Simulation summary

Task: estimate the r²SCAN result for defect chalcopyrite manganese gallium sulfide (+3% biaxial strain in the (001) plane, other dimensions held).
Answer: net magnetic moment μ 0.71 μ_B/atom